Computed values

(01-12)-oriented InF3 surface, reaction In* + F* + HCOOH(g) → In(HCOO)* + HF(g) at a top In atom (originally bonded to 6 F), A = 1.17 nm² per surface cell | RPBE//r²SCAN+rVV10 (remark: not checked against measurements) | reaction energy of the ligand's uptake: -0.30 eV